DFT results

The substitutional-interstitial Mg-O pair (Mg on the Mo site) in molybdenum [No. 229] (108-site supercell, 2.20 Å apart, sharing 4 host neighbours, O beside 5 Mo) was studied in DFT (r2SCAN), where its shortest O-Mo interatomic distance equals 1.94 Å.